Simulation summary

formula & symmetry & case & functional & remark & result \\
\hline
tetragonal RuFeSi$_{4}$ & P4/mmm & 1:1 superlattice & LDA & - & reflectivity at 589 nm 42.36 %; refractive index at 589 nm 3.866; extinction coefficient k at 589 nm 1.775; refractive index at 193 nm 2.410; extinction coefficient k at 193 nm 2.695 \\
tetragonal Ga$_{2}$WNb$_{2}$Ta & P4mm & 1:1 superlattice & r²SCAN & - & reflectivity at 589 nm 53.23 %; refractive index at 589 nm 3.812; refractive index at 193 nm 1.890; extinction coefficient k at 193 nm 2.744 \\
monoclinic BaSiGe & P2/c & 2:2 superlattice & r²SCAN & - & reflectivity at 589 nm 44.73 %; refractive index at 589 nm 3.844; extinction coefficient k at 589 nm 2.087; refractive index at 193 nm 0.869; extinction coefficient k at 193 nm 2.220 \\
YLuBiO2 & Cmmm & 1 + 1 superlattice & mBEEF & doubtful & reflectivity at 589 nm 8.512 %; refractive index at 589 nm 1.816; extinction coefficient k at 589 nm 0.099 \\